DFT results

PBE0@PBE gives a sheet of Hf3ZrSe6S2 a calculated band gap of 2.2 eV. PBE+D3(BJ) gives a sheet of tetragonal CO2V2 [I-4m2, tetragonal] (3-layer) a mean distance to the nearest neighbour of 1.818 Å, a height between the outermost atoms of 16.77 Å and a mean spacing of the layers of 6.290 Å. SevenNet-0+D3(BJ) (machine-learned potential) predicts that orthorhombic titanium orthosilicate [Cmmm, orthorhombic] has a volume of 9 Å³/atom. DFT (LDA) gives the (11-20) surface of Ga5P2As2Sb [R3m] (4.1 Å film) (remark: doubtful: it includes the strain energy of another functional's geometry) a surface energy of 0.6 J/m2.